* PtBe2B2 in Aea2: DFT (r2SCAN) density 8.75 g/cm³, energy above competing phases 242 meV/atom, cohesive energy 5.30 eV/atom
* Nb3Te5 in C2/m: r2SCAN+rVV10 density 7.33 g/cm³, cohesive energy 4.65 eV/atom, states at Fermi level 0.30 per eV per atom
* GeMoO5 in P-1: r2SCAN+rVV10 density 5.54 g/cm³, energy above competing phases 35 meV/atom, cohesive energy 5.45 eV/atom
* Ba2GeSiP4 in I-4: DFT (r2SCAN) density 4.09 g/cm³, energy above competing phases 60 meV/atom, cohesive energy 4.05 eV/atom